Calculated properties

monoclinic C2H4LiN5O6 (No. 15); r2SCAN+rVV10; n-type DOS effective mass: 9.5 m₀; effective DOS N_c (T = 300 K): 7.4e+20 cm^-3; CB1–CB2 separation: 0.00 eV; m_h: 11 m₀; m*_DOS,h: 9.4 m₀; effective density of states in the valence band at 300 K: 7.3e+20 cm^-3
cubic Sm3Cu3Sb4 (No. 220); r²SCAN; n-type DOS effective mass: 0.39 m₀; effective DOS N_c (T = 300 K): 6.1e+18 cm^-3; CB1–CB2 separation: 0.00 eV; m_h: 0.86 m₀; m*_DOS,h: 3.8 m₀; effective density of states in the valence band at 300 K: 1.9e+20 cm^-3